Calculated properties

r2SCAN ΔSCF on r2SCAN+rVV10 geometries run on amorphous SiO2 bearing 4.1 OH groups per square nanometer, C atom (in a molecule with no bond to the surface; bonded to 3 C and Ru; one of 3 alike) of intact adsorbed (2,4-dimethylpentadienyl)(ethylcyclopentadienyl)ruthenium, adsorbed at an areal density of 0.69/nm² (remark: its lab check passed, but had no case like this; one small patch, and a learned potential made the glass; the surface is metastable, as it has a lower form) finished: C 1s core ionization energy (relative to the vacuum level of the surface with no adsorbate, calibrated using one experimental peak) = 290.39 eV